| Formula | Case | Theory | Remark | Result |
|---|---|---|---|---|
| interstitial O near the interface of SiO2 on 4H-SiC(11-20) | 1.1 Å into the 4H-SiC from interface 2, bonded to 2 Si at charge 0, bonded to 2 Si at charge -2 | HSE06 hybrid DFT | one site in one model; its rebonding leaves an atom further out short of a bond; the defect moves or rebonds away from this site; its depth differs with its charge; this method missed its lab check | thermodynamic transition level ε(0/-1) relative to the 4H-SiC valence band maximum 1.73 eV; depth of the 0/-1 charge transition level below the conduction band edge of 4H-SiC 1.40 eV; defect level (0/-1) above E$_V$ of a-SiO$_2$ 3.86 eV; separation between the amorphous SiO$_2$ conduction-band edge and the 0/-1 trap level, E$_C$ − E$_t$ 3.61 eV |
| V_O–F complex near the Al$_2$O$_3$/4H-SiC(0001) interface | d = 0.8 Å into a-Al$_2$O$_3$ from interface 1, 4H-SiC(0001) Si face / a-Al$_2$O$_3$ | HISS | one site in one model; includes a wider rearrangement of the stack; the same calculation in HSE06 missed its lab check | thermodynamic transition level ε(+1/-1) relative to the 4H-SiC valence band maximum 3.30 eV |